Simulation summary

GGA-PBEsol run on rhombohedral In2GaAlO6 in No. 146, Cd atom occupying a Ga lattice site (Cd_Ga), 1-in-4 replacement finished: energy of substitution = 4.10 eV
PBE+D3(BJ) run on orthorhombic Al2Se2ClBr in No. 25, O atom occupying a Br lattice site (O_Br), -1.2% biaxial strain in the (001) plane (indexed on the ordered cell), 1 in 4 (remark: doubtful) finished: energy of substitution = -0.78 eV
GGA-PBEsol run on D019 Fe3Ga in P63/mmc, Cd substituting for Ga, 1 in 6 (remark: doubtful) finished: energy of substitution = 1.89 eV
PBE+D3(BJ) run on hexagonal TaWS4 in No. 187, La atom occupying a Ta lattice site (La_Ta), 1-in-4 replacement finished: energy of substitution = 2.27 eV
r²SCAN run on trigonal In2Ga3AlAs6 in No. 156, Mg atom occupying an Al lattice site (Mg_Al), 1-in-4 replacement finished: energy of substitution = 0.55 eV
GGA-PBEsol run on tetragonal CuGaI4 in No. 82, Ni atom occupying a Cu lattice site (Ni_Cu), 1-in-5 replacement (remark: doubtful) finished: energy of substitution = 0.91 eV
rev-vdW-DF2 run on SnSi3 in R3m, Sb substituting for Si (next to 3 Si and 1 Sn), 1 in 21 (remark: doubtful: it includes the strain energy of another functional's geometry) finished: energy of substitution = 0.51 eV
PET-OMat-S+D3(BJ) (machine-learned potential) run on rhombohedral tungsten disulphide, Cr atom occupying a W lattice site (Cr_W), 1-in-16 replacement finished: energy of substitution = 0.50 eV
PBE+D3(BJ) run on monoclinic sodium cuprate(III) (NaCuO2) in No. 12, Ag atom occupying a Cu lattice site (Ag_Cu), 1-in-6 replacement (remark: doubtful: it includes the strain energy of another functional's geometry) finished: energy of substitution = 1.40 eV
PET-MAD-S 1.6 (machine-learned potential) run on rhombohedral PbSnSSe in No. 160, Bi atom occupying a Sn lattice site (Bi_Sn), 1-in-7 replacement finished: energy of substitution = 0.43 eV
GGA-PBE run on cubic CoAl3 in No. 221, Ga atom occupying an Al lattice site (Ga_Al), 1-in-24 replacement (remark: doubtful: it includes the strain energy of another functional's geometry) finished: energy of substitution = 0.32 eV
SevenNet-0 (machine-learned potential) run on tetragonal nonacobalt octasulfide (Co9S8) in No. 139, Ni atom occupying a Co lattice site (Ni_Co) (6-fold site), 1-in-18 replacement finished: energy of substitution = 0.15 eV